Computed values

NaGaS2 in Pna21 by DFT-r2SCAN -> ΔE_f -1.12 eV atom⁻¹
Cu1 K1 P1 in P-6m2 by DFT-PBE -> ΔE_f -0.26 eV atom⁻¹
Ba1 Co4 P10 Si2 in C2/m by DFT-r2SCAN -> ΔE_f -0.51 eV atom⁻¹
Cu1 Sb3 Zr5 in P63/mcm by DFT-r2SCAN -> ΔE_f -0.78 eV atom⁻¹
As1 Mg3 Na1 Si1 in P4/nmm by DFT-HSE06 -> ΔE_f -0.46 eV atom⁻¹
Ca1 Ga1 Ge1 in P63/mmc by DFT-r2SCAN -> ΔE_f -0.62 eV atom⁻¹
As2 H4 K1 Na1 in C2 by r2SCAN+rVV10 -> ΔE_f -0.24 eV atom⁻¹
Ag2 Pb1 Ra2 in Immm by r2SCAN+rVV10 -> ΔE_f -0.35 eV atom⁻¹